[HSE06+D3(BJ)] S3V (P-1, triclinic), +3% shear, axes [100] and [010]: magnetization M = 0.00 μB per atom
[BEEF-vdW] Al5MnPt4 (P4/mmm, tetragonal): magnetization M = 0.20 μB per atom
[r2SCANh] O6Ta2V (P4_2/mnm, tetragonal), (001) in-plane biaxial strain of +3% (remark: not the ground state): magnetization M = 0.33 μB per atom
[HSE] AgTi (I4_1/amd, tetragonal): magnetization M = 0.93 μB per atom
[BEEF-vdW] Au7V5 (C2/m, monoclinic): magnetization M = 0.40 μB per atom
[GGA-PBEsol] YUBi2 (P4/mmm): magnetization M = 0.67 μB per atom
[rVV10] CoMnO2F2 (Cmmm), on the lattice of CrMnO2F2: magnetization M = 1.00 μB per atom
[r²SCAN] BCo6Ta2 (Fm-3m, cubic), FM: magnetization M = 0.11 μB per atom